Calculated properties

Crystal	System	Theory	Remark	ΔV$_{m}$ (> 0 if the migration barrier rises under compression) [Å^3]	Rate of change of the diffusion barrier with equibiaxial tensile strain in the (001) plane [meV/%]	Smallest signed change in migration barrier per unit tensile strain over all orientations, uniaxial stress along [100] [meV/%]	max. dE_m/dε over orientations (uniaxial stress ∥ [100], tensile ε > 0) [meV/%]
AlN	Au$_{i}$ migration, path: the lowest for long-range travel within one plane, charge -1	HSE	a rival form or path lies close; not checked against measurements	2.8	-39	-34	21